compound	functional	remark	ΔE_diss(0 K) [eV]
gas-phase dissociation InMe2(OiPr)⁺ → InMe(OiPr) + CH3⁺	ωB97M-V//ωB97X-D3(BJ)	not checked against measurements	4.31
bond cleavage in gaseous NbF4Cl⁻ yielding NbF4⁻ and a neutral Cl atom	ωB97M-V//ωB97X-D3(BJ)	not checked against measurements	4.34